Computed values

compound; symmetry; theory; V/N [Å³/atom]
Y6Cu6In2Ge; C2/m; PBEsol; 20.0